DFT results

Task: estimate the HSE06 hybrid DFT result for a (110) film of PdAl$_{2}$ (approximately 15 Å thick, with Ga on the outermost Al sites).
Answer: work function φ 4.46 eV

Task: estimate the DFT (PBEsol) result for a (11-20) film of KZrTe$_{2}$ (~8 Å thick, indexed on the ordered crystal's axes, outermost K replaced by Cs).
Answer: work function φ 3.05 eV

Task: estimate the DFT (PBEsol) result for the (010) surface of Ba2Ir2BGe2 (C2/m) (6.4 Å film).
Answer: work function φ 3.17 eV

Q: What does vdW-DF3-opt2 give for the (001) face of orthorhombic Ni$_{5}$GeAs$_{2}$ (Immm) (film thickness 16.8 Å)?
A: The work function φ is 5.11 eV.

Task: estimate the r2SCAN meta-GGA result for a (001) film of Mg4PdBi (about 10 Å thick (on the ordered crystal's own axes), with Cd for the outermost Mg).
Answer: work function φ 3.84 eV

Q: What does r2SCAN meta-GGA give for a (10-10) film of LaRuZn (about 12 Å thick (on the ordered crystal's own axes), with Nd for the outermost La)?
A: The work function φ is 2.86 eV.

Q: What does HSEsol give for the (110) surface of Sc3Zr (P4/mmm) (11.3 Å film)?
A: The work function φ is 2.90 eV.

Task: estimate the r2SCAN meta-GGA result for a (110) film of LaCu$_{2}$SnSb (film thickness ca. 9 Å, Miller indices {100} referred to the underlying tetragonal lattice).
Answer: work function φ 3.91 eV

Task: estimate the r²SCAN+rVV10 result for the (101) face of tetragonal Cr$_{2}$CoB$_{2}$ (P4/mbm) (film thickness 6.5 Å).
Answer: work function φ 4.19 eV

Q: What does MS-B86bl give for a (110) film of Zr$_{2}$NbIn (film thickness ~12 Å)?
A: The work function φ is 4.11 eV.

Task: estimate the DFT (PBEsol) result for the (010) face of orthorhombic ZrNi$_{5}$B$_{2}$ (Immm) (film thickness 15.2 Å).
Answer: work function φ 4.22 eV

Task: estimate the r²SCAN+rVV10 result for the (100) face of tetragonal Rb$_{2}$CrCl$_{4}$ (rubidium tetrachlorochromate(II)) (I4/mmm) (film thickness 12.4 Å).
Answer: work function φ 3.51 eV

Task: estimate the r2SCAN meta-GGA result for the (100) face of tetragonal HfTi$_{2}$Si$_{2}$ (P4/mbm) (film thickness 3.4 Å).
Answer: work function φ 4.01 eV

Q: What does DFT (PBEsol) give for the (001) surface of Sr2Pt2Al3 (C2/m) (19.4 Å film)?
A: The work function φ is 3.37 eV.

Q: What does r2SCAN meta-GGA give for the (100) face of orthorhombic La$_{2}$Al$_{2}$Ge (Cmcm) (film thickness 6.1 Å) (remark: doubtful: the cells may differ in a second way, such as a distortion that only some of them made, so their differences needn't come from the stated change)?
A: The work function φ is 3.18 eV.

Task: estimate the DFT (PBEsol) result for the (11-20) surface of UCu2P2 (P-3m1) (3.8 Å film).
Answer: work function φ 3.89 eV